First-principles data

formula	space group	theory	remark	volume [A^3/atom]
Cu4 La3 S4 Te4 Y1	P1	PBEsol	-	22
CaMn2NP	Cmcm	r2SCAN	-	14
As1 Cs2 Tl1	Amm2	r2SCAN	-	45
Bi3 Li4 Sb1 Sr4	I4mm	HSE06	-	29
Al1 Pd2 Y3	P4/mmm	SevenNet-l3i5 (machine-learned potential)	-	22
Si3Ge5O16	P1	r2SCAN	-	13
Cr1 W8	I4/mmm	r2SCAN+rVV10	-	15
Ca2MgCoRh	C2/c	HISS	doubtful	23
Co3 Ni2 Ru1 Si4	P2/m	PBEsol	-	12
Ge2 La1 Ni2 Zr1	P-3m1	r2SCAN+rVV10	-	18
Cu1 Ni2 Te6	C2/m	r2SCAN+D3(BJ)	-	23
Al1 Ni2 P1	P21/c	r2SCAN	-	12
La3Pt2NiIn3	P-62m	PBEsol	-	23
As2 Ga1 In5 Sb4	C2	r2SCAN	-	32
Cd4SeS3	Amm2	HSE06	-	28
As1 La8 P3 Se4	C2	r2SCAN	-	28